Simulation summary

compound	symmetry	system	method	result	experimental value
PH4I	P4/nmm, tetragonal	atomically thin sheet, N = 3 layers	DFT (LDA)	calculated smallest direct gap 3.083 eV	-
ScBr3	R-3, rhombohedral	atomically thin sheet, N = 3 layers	HSE12	calculated band gap 4.72 eV	bulk ScBr3 (R-3): optical gap 3.5 eV (p to d band edge, approximate, optical absorption)